stepped Si(001)-(2×1) with rebonded SB steps, H-terminated except at the reaction site, reaction AsH3(g) → AsH2* + H* (dissociative adsorption) at two neighbouring rebonded atoms at a step's foot (bare Ge and bare Ge), 4.73 nm² surface cell; r²SCAN+rVV10; length of the new As-Ge bond in the product 2.45 Å; length of the new H-Ge bond in the product 1.54 Å
clean Ge(001)-(2×1) surface, reaction AsH3(g) → AsH2* + H* (dissociative adsorption; AsH2 goes to the Ge atom and H to the Sn atom) at neighbouring atoms of two dimers in one row (bare Ge and bare Sn), 2.56 nm² surface cell; r²SCAN+rVV10; length of the new As-Ge bond in the product 2.45 Å; length of the new H-Sn bond in the product 1.72 Å
Ge(001)-(2×1):Cl surface, apart from the reacting sites, reaction AsH3(g) → AsH2* + H* (dissociative adsorption) at the two atoms of one dimer (bare Ge and bare Ge), 2.56 nm² surface cell; r²SCAN+rVV10; length of the new As-Ge bond in the product 2.43 Å; length of the new H-Ge bond in the product 1.53 Å